Task: estimate the PBEsol result for SrZn2AgGa (space group I4mm) (same cell size and shape as SrZn2InGa).
Answer: ρ × λ parallel to the c axis 14.77 10⁻¹⁶ Ω m²

Q: What does AM05 give for LuCuSe2 (space group Pnma)?
A: The calculated E_gap is 1.2 eV.

Q: What does OFR2 give for LiRh2Al (space group Fm-3m)?
A: The DOS near E_F (about ±0.2 eV) is 0.670 states/eV per atom and the average band velocity magnitude at E_F is 5.641 10⁵ m/s.

Task: estimate the PBEsol result for ordered Sn0.2Si0.3Ge0.5 (space group R3m).
Answer: second-order elastic constant C44 37.66 GPa, Poisson's ratio (Hill) 0.249, empirical-model Hv 5.877 GPa, v_L (polycrystal) 4.965 km s⁻¹, S-wave velocity of the polycrystalline material 2.869 km s⁻¹ and θ_D from the mean sound velocity 328.5 K

Task: estimate the PBEsol result for K2TlAsBr6 (space group R3).
Answer: cell volume per atom 35 Å³ per atom

Q: What does r²SCAN+SOC give for LaSc2Cu (space group P4mm)?
A: The DOS near E_F (about ±0.2 eV) is 1.609 states/eV per atom and the average band velocity magnitude at E_F is 1.858 10⁵ m/s.

Q: What does HSE12s give for Pt9Al2Ga (space group P-3m1)?
A: The calculated E_gap is 0.0 eV.

Task: estimate the HSE06+D3 result for Zr3SeS5 (space group R3) (under biaxial strain of +0.5% in the (0001) plane).
Answer: length of lattice vector a 6.401 Å, c 18.18 Å, ρ 3.960 g/cm3, avg. NN distance r_NN 2.572 Å, shortest S–neighbor distance in the first coordination shell 2.557 Å and distance from sulfur to the furthest atom in its first coordination sphere 2.561 Å

Task: estimate the HSE03+SOC result for MgTaIr2 (space group Pmmm).
Answer: DOS near E_F (about ±0.2 eV) 0.394 states/eV per atom and average band velocity magnitude at E_F 5.298 10⁵ m/s

Task: estimate the Stillinger-Weber (force field) result for Hg4S2SeTe (space group R3m).
Answer: cell volume per atom 28 Å³ per atom

Q: What does LDA give for Sn2Ge2SeTe3 (space group R3m)?
A: The calculated direct gap E_g,dir is 0.476 eV.

Q: What does PBEsol give for RbGaTe2 (space group I4/mcm)?
A: The orientationally averaged effective hole mass (harmonic average) is 0.633 m0, the arithmetic mean of the Voigt and Reuss shear moduli is 11.25 GPa, the Hill-averaged Young's modulus is 28.27 GPa, the second-order elastic constant C11 is 32.44 GPa and the second-order elastic constant C12 is 12.07 GPa.

Q: What does HSE06 give for LiYTe2 (space group P3m1)?
A: The average electron effective mass is 0.61 m0.

Q: What does TPSS give for Cu4S3O (space group I-42m) (at 5 GPa)?
A: The DOS near E_F (about ±0.2 eV) is 0.415 states/eV per atom.

Task: estimate the MACE-MPA-0 (machine-learned potential) result for ordered Ba0.5Sr0.5O4 (space group C2).
Answer: frequency of the highest optical mode at Γ in the computed cell 1139 cm^-1 and alloy formation enthalpy from the C2/c parent compounds BaO4 and SrO4 11.83 meV/atom

Q: What does PBEsol+SOC give for D022 NbGa3 (uniaxial strain ε = +1.6% along [001])?
A: The DOS near E_F (about ±0.2 eV) is 0.169 states/eV per atom and the average band velocity magnitude at E_F is 3.410 10⁵ m/s.

Task: estimate the PBEsol result for ordered Sr0.25Ba0.75S (space group P4/mmm).
Answer: wavenumber of the lowest-lying optical phonon at the Brillouin zone centre (negative if imaginary) 46.21 cm^-1, ⟨ε_∞⟩ 4.974, n_avg (long-wavelength limit, mean over directions) 2.230 and double refraction (n_e − n_o) -0.001

Q: What does r2SCAN give for ScRh3 (space group Pm-3m)?
A: The ρ(300 K) is 14 μΩ cm.

Q: What does HSE06 give for Mg2GeSe4 (space group I-42m)?
A: The second-order elastic constant C33 is 35.45 GPa, the second-order elastic constant C44 is 20.48 GPa, the Poisson's ratio (Hill) is 0.310, the v_L (polycrystal) is 3.546 km s⁻¹, the S-wave velocity of the polycrystalline material is 1.860 km s⁻¹ and the θ_D from the mean sound velocity is 204.3 K.

Q: What does PBEsol give for CaInCrF6 (space group P312) (same cell size and shape as CaInVF6)?
A: The maximum site-projected spin moment is 2.510 Bohr magnetons.

Q: What does PBEsol give for Al2SeS (space group P2/m)?
A: The calculated E_gap is 1.5 eV.

Q: What does r2SCAN give for KLaTe2 (space group R-3m)?
A: The E_form is -1.8 eV/atom.

Q: What does LDA give for Ti3SnH (space group Pm-3m)?
A: The DOS near E_F (about ±0.2 eV) is 1.223 states/eV per atom.

Q: What does r²SCAN+D3(BJ) give for AgH4MoNSe4 (space group I-4) (remark: without LO-TO splitting)?
A: The highest-frequency Γ mode without LO–TO splitting is 3367 cm^-1.